Calculated properties

## (001)-oriented NbCrP surface (No. 62), outermost layer Cr, subsurface P
DFT-r2SCAN results
workfunction: 4.19 eV

## BaUTiO6 (P21/c), (001) surface, ending in O over O and U, from the bulk band edges
DFT-r2SCAN results
ionisation energy: 6.05 eV

## Ag2CoScF7 (No. 74), neutral V_Ag, Wyckoff position 4c at (0.25, 0.25, 0.25), Ag-rich limit
r2SCAN+U results
remark: Another defect let the crystal relax to a form that is 3 meV per atom lower, so the crystal is unstable at 0 K, and these numbers are for the undistorted form
ΔE_f: 0.48 eV

## cubic boron nitride, V_N
DD-RSH-CAM results
remark: further charges may be stable
charge-state transition level (2+/3+) referenced to the VBM: 1.00 eV
charge-state transition level (2+/3+) under the CBM: 5.56 eV
charge-state transition level (1+/2+) referenced to the VBM: 1.20 eV
charge-state transition level (1+/2+) under the CBM: 5.36 eV
charge-state transition level (3-/1+) referenced to the VBM: 5.06 eV
charge-state transition level (3-/1+) under the CBM: 1.50 eV